CsCl-type muriate of potash
functional: PBE
density: 2.194 g/cm³
mean distance to the nearest neighbour: 3.321 Å
lattice constant a: 3.835 Å
shortest distance from K to another atom: 3.321 Å
experiment: KCl (sylvite, Fm-3m): density 1.99 g/cm³ (specific gravity)

LuInN2 [P4/mmm]
functional: r²SCAN
density: 10.03 g/cm³
mean distance to the nearest neighbour: 2.358 Å
lattice constant a: 3.334 Å
lattice constant c: 4.734 Å
mean distance from the Lu site to its 6 nearest neighbours: 2.361 Å

tetragonal hafnium titanate [P-4m2, no. 115]
functional: PBE
density: 7.515 g/cm³
mean distance to the nearest neighbour: 1.985 Å
lattice constant a: 3.501 Å
lattice constant c: 5.234 Å
mean distance from the Ti site to its 4 nearest neighbours: 1.961 Å
experiment: HfTiO4 (Pbcn): density 7.21 g/cm³

rhombohedral Sb2Ga3N5 [R3m, no. 160]
functional: PBEsol
density: 6.430 g/cm³
mean distance to the nearest neighbour: 2.022 Å
lattice constant a: 3.216 Å
lattice constant c: 45.20 Å
mean distance from the Sb site to its 4 nearest neighbours: 2.274 Å

SrCaSn2O6 [Fm-3m]
functional: PBEsol
density: 5.789 g/cm³
mean distance to the nearest neighbour: 2.189 Å
lattice constant a: 8.088 Å
mean distance from the Sn site to its 6 nearest neighbours: 2.022 Å

rhombohedral Al3YO6 [R3, no. 146]
functional: PBE
density: 4.467 g/cm³
mean distance to the nearest neighbour: 1.920 Å
lattice constant a: 5.065 Å
lattice constant c: 13.34 Å
mean distance from the Y site to its 6 nearest neighbours: 2.308 Å

tetragonal CuEuSrO4 [I4mm, no. 107]
functional: LDA
density: 7.297 g/cm³
mean distance to the nearest neighbour: 2.032 Å
lattice constant a: 3.740 Å
lattice constant c: 11.95 Å
mean distance from the Eu site to its 9 nearest neighbours: 2.520 Å

HfO2 [P42/nmc]
functional: PBE
density: 10.30 g/cm³
mean distance to the nearest neighbour: 2.061 Å
lattice constant a: 3.594 Å
lattice constant c: 5.256 Å
shortest distance from Hf to another atom: 2.061 Å
experiment: HfO2 (phase not stated): density 10.2 g/cm³